Calculations on the third transition state in the aqueous cleavage of the Si-Sb bond of SiF3-SbH2 (a cluster model of antimony-doped silicon) by HF2⁻ (3 further explicit waters, etchant at 1 mol/L, associative path; at this point: Si-Sb breaks) with ωB97M-V/SMD//B3LYP-D4 (remark: the vibrations don't confirm a saddle) yield a Si-Sb Wiberg bond order (bond to the leaving group) of 0.13, an intrinsic atomic orbital charge on the central Si of 2.05 e and an intrinsic atomic orbital charge on the leaving Sb of -0.50 e.